DFT results

Cu in Fm-3m, free-standing 1.45 nm thick (111) film, 7 atomic layers, 300 K, current along [10-1], by projection on atomic spheres / r²SCAN / relative contribution of atomic layer 1 from the top to the ballistic conductance 14.9 % / relative contribution of atomic layer 2 from the top to the ballistic conductance 13.8 % / relative contribution of atomic layer 3 from the top to the ballistic conductance 14.3 % / relative contribution of atomic layer 4 from the top to the ballistic conductance 14.0 %
a-InGaZnO (In:Ga:Zn = 1:3:2), O atom (bonded to 2 Ga and 1 Zn at 1.85 to 1.92 Å) (the 3rd highest in coupling of 3 such), non-defective cell, melt-quench realization 7 / r2SCAN with semicore states (remark: such values missed their lab check; a learned potential made the glass) / C_Q(¹⁷O) 3.93 MHz
antipolar orthorhombic (Pbca) ZrO2 with Al on 6.25% of the cation sites, Gd on 6.25% of the cation sites and compensating vacancies on 3.12% of the O sites, stress-free, one quasi-random Zr28Al2Gd2O62 cell / HSE06 on r2SCAN+rVV10 geometries (remark: not checked against measurements; 4f levels left out) / calculated band gap (counting any defect levels) 5.34 eV
the gas-phase dissociative electron attachment e⁻ + AlMe2(OSiMe3) → AlMe(OSiMe3) + CH3⁻ / ωB97M-V//ωB97X-D3(BJ) (remark: not checked against measurements) / thermochemical threshold at 0 K 3.58 eV
2H-MoS2, N incorporated on the S sublattice, 2H polytype, at the measured lattice, charge -1, atom: Mo with 1 N at 2.02 Å and 5 S at 2.41 to 2.42 Å, 2.0 Å from the defect / PBEsol ΔSCF on r2SCAN geometries (remark: such values missed their lab check, which had only other elements) / ΔE_B(Mo 3d) relative to the perfect crystal -0.37 eV
a-HfO2 with a surface OH coverage of 6.7 per nm², (cyclopentadienyl)tris(dimethylamido)hafnium adsorbed on a full inhibitor layer of acetic acid (bound by AcOH + OH* → C2H3O2* + H2O; 6.7 per nm²), slab cell with a surface area of 1.19 nm² / transition-state theory on HSE06-D3(BJ)//r2SCAN+rVV10 (remark: not checked against measurements; one patch of a glass that a learned potential made; with estimated vibrations) / Arrhenius activation energy E_a,des for desorption of the intact molecule, T = 250 °C 0.82 eV / log10(k_des/s⁻¹) for molecular desorption at 150 °C 9.3 / log10(k_des/s⁻¹) for molecular desorption at 250 °C 11.2 / log10(k_des/s⁻¹) for molecular desorption at 350 °C 12.4
β-Si3N4(0001) functionalized with NH2 at 6.0/nm² and NH at 6.0/nm², band of the umbrella of CH3 bonded to Si (one mode per cell) at the reacting site after the step N-H* + SiMe2(NMe2)2 → N-SiMe(NMe2)2* + CH4, A_cell = 1.5 nm² / PBEsol (remark: not checked against measurements; the product may have lower forms; rough, from few k-points) / absolute IR intensity A per cell (E ∥ surface, both directions summed) 57 km/mol
a-InGaZnO (In:Ga:Zn = 1:2:1), Ga atom (bonded to 4 O at 1.79 to 1.91 Å) (the lower in coupling of 2 such), non-defective cell, melt-quench realization 4 / r2SCAN with semicore states (remark: such values missed their lab check; a learned potential made the glass; the sign means little, as η is near 1) / ⁷¹Ga QCC (C_Q) -30.6 MHz